DFT results

PBE run on Cd2 S3 Se4 Te3 Zn8 (Pm, monoclinic) (remark: doubtful: it includes the strain energy of another functional's geometry) finished: alloy formation enthalpy from the Cm parent compounds CdZn4S3Se2 and CdZn4Te3Se2 = 9.387 meV per atom